According to TASK, a sheet of Bi4Sb2Se4Te5 [Cm] (2 layers) has a computed smallest valence-to-conduction band gap at the same k-point of 1.109 eV. According to PBEsol, WCo5Pt6 [Cmmm] has a longitudinal acoustic velocity (polycrystalline average) of 5.056 km/s, an aggregate shear-wave velocity VS of 2.785 km/s and a Debye temperature from elastic wave velocities of 390.5 K. At the r2SCAN+SOC level, a (110)-oriented HfTiNbSn surface [P4mm] (7.4 Å film) shows an electron work function of 4.37 eV. At the PBEsol level, MnCo3Fe6Ni6 [I4mm] shows a magnetization M of 1.47 μB per atom. At the r²SCAN level, the (101) surface of Hf2TaGe2 [P4/mbm] (9.8 Å film) shows a computed electronic band gap of 0.00 eV. According to optB86b-vdW, MgScPd6 [P4/mmm] has an average DOS within approximately ±0.4 eV of the Fermi level of 0.846 states/eV per atom. At the optB88-vdW level, neutral interstitial F (F_i) in TlPdF3 [Pm-3m] (40-atom cell) shows an average DOS within approximately ±0.4 eV of the Fermi level of 0.289 states/eV per atom. At the PBEsol level, Ta incorporated on the Zr sublattice (Ta_Zr) (7-fold site) in Zr5Ge4 [P63/mcm] (1 in 20) shows an average DOS within approximately ±0.4 eV of the Fermi level of 0.469 states/eV per atom. At the PBEsol level, Au substituting for Zn in stannite Cu2ZnGeS4 [I-42m] (1 in 5) shows a computed maximum gap around the Fermi energy of 0.400 eV and a computed ε(lowest unoccupied) − ε(highest occupied) of 0.000 eV. In the lab, undoped Cu2ZnGeS4 (stannite, I-42m) shows a band gap of 2.25 eV (300 K, direct). According to BLYP, the (10-11) surface of Pd6Ga8Al [R-3] (11.7 Å film) has a computed electronic band gap of 0.00 eV. At the HSE06 level, N substituting for O (site 1 of 3) in CdO [R3m] (1 in 12) shows a computed ε(lowest unoccupied) − ε(highest occupied) of 0.000 eV, a total magnetic moment per cell of 1 Bohr magnetons and a largest atomic spin magnetic moment of 0.535 Bohr magnetons. At the HSE06 level, BaZnS2 [P42/m] shows a computed electronic band gap of 3.42 eV. According to r²SCAN, the (110) surface plane of dicopper oxide (Cu2O) [Cmcm] (13.1 Å film) has a surface formation energy of 0.53 J m⁻². According to SCAN+rVV10, the (11-20) surface of SrPtWO6 [P312] (10.5 Å film) (remark: doubtful: it includes the strain energy of another functional's geometry) has a surface formation energy of 1.27 J m⁻². At the PBEsol+D3(BJ) level, a 2D slab of Sn3S4Se2 shows an ionization potential of 6.23 eV. At the rVV10 level, RhCu [I41/amd] shows an average DOS within approximately ±0.2 eV of the Fermi level of 1.345 states/eV per atom and an average vF of 2.202 10⁵ m/s.